Calculated properties

| Compound | Symmetry | Functional | net magnetization [μB per atom] |
|---|---|---|---|
| Cs₄Fe₄O₇F₂ | P321 | DFT (r2SCAN) | 0.0 |
| MgMn₃Te₄ | P6₃/mmc | DFT (r2SCAN) | 0.0 |
| AgCuF3 | Pnma | DFT (PBE) | 0.0 |
| Y₂CS | R3̄m | DFT (r2SCAN) | 0.0 |